Simulation summary

[LAK] PdNi₂Ga (P4/mmm): density of states N(E) averaged over approximately EF ± 0.2 eV = 0.487 states/eV per atom, average vF = 3.439 10⁵ m/s, spin polarization around the Fermi energy = -55.58 %, largest on-site spin moment = 0.567 μB
[GGA-PBEsol] Cd₄Mg₃Se₂Te₅ (R3m): directionally averaged hole effective mass (harmonic mean) = 0.287 m_e, GH = 13.48 GPa, Hill Young's modulus EH = 36.46 GPa, C11 = 63.33 GPa, C12 = 32.11 GPa
[CHGNet 0.3.0 (machine-learned potential)] M'-yttrium tantalate, (100)-plane biaxial strain: +2%, cell clamped out of plane: elastic strain energy = 8.223 meV per atom, average in-plane stress (tensile positive) = 5.194 GPa
[HSE06 hybrid DFT] TiTa4 (R-3m), -1.2% biaxial strain in the (0001) plane (remark: without LO-TO splitting): top zone-centre optical mode = 184 cm^-1